First-principles data

rhombohedral CuBiSeTe in R-3m, 2D slab, 2-layer-thick film / r2SCAN+D3(BJ) / ionization energy 5.13 eV